Within SevenNet-0 (machine-learned potential), Mg3SSeTe (P3m1, #156) is found to have a K0 of 43 GPa.